Simulation summary

Q: What does rev-vdW-DF2//r2SCAN+rVV10 give for bis(cyclopentadienyl)ruthenium adsorbed on a full inhibitor layer of acetylacetone (enol) (bound by Hacac → C5H7O2* + ½ H2; 2.7 per nm²), less one molecule per cell, on Cu(111) (clean surface) (1.48 nm² cell) (remark: not checked against measurements)?
A: The adsorption energy for molecular (undissociated) adsorption, negative if favorable is -0.84 eV.